Computed values

When InBi (space group P-6m2) (+2% uniaxial strain along [0001]) is calculated with r²SCAN (remark: doubtful: the k-mesh, or the interpolation on it, may be too coarse), the density of states within about 0.2 eV of the Fermi energy is 0.509 states/eV per atom, the E_strained − E_unstrained is 1.896 meV atom⁻¹ and the longitudinal stress in uniaxial tension (+) or compression (−) is 1.139 GPa. We ran r²SCAN on Ca2PtNi3P4 (space group No. 115) and found that its density of states within about 0.2 eV of the Fermi energy is 0.504 states/eV per atom. We ran r2SCAN+rVV10 on 1T-titanium diselenide and found that its density of states within about 0.2 eV of the Fermi energy is 0.225 states/eV per atom, its ⟨vF⟩ is 3.196 10⁵ m/s and its total-energy difference E − E_R-3m is -4.65 meV atom⁻¹. When Ta5Al (space group No. 12) (at a pressure of 6 GPa) is calculated with GGA-PBEsol, the density of states within about 0.2 eV of the Fermi energy is 0.788 states/eV per atom. We ran optB88-vdW on TaTiMo5Pd (space group No. 71) and found that its density of states within about 0.2 eV of the Fermi energy is 0.988 states/eV per atom. When Ca2N2Br (space group No. 15) is calculated with v2-sregTM (remark: doubtful: the average over energy may be far from the value at the Fermi level itself, and can even change the other way), the density of states within about 0.2 eV of the Fermi energy is 0.393 states/eV per atom. When SnTi3C2Se2 (space group No. 156) is calculated with MS-PBEl, the density of states within about 0.2 eV of the Fermi energy is 0.343 states/eV per atom. We ran rMS-RPBEl on CoPtPd2Si5 (space group No. 156) ([0001] axis strained uniaxially by -1.5%) and found that its density of states within about 0.2 eV of the Fermi energy is 0.376 states/eV per atom.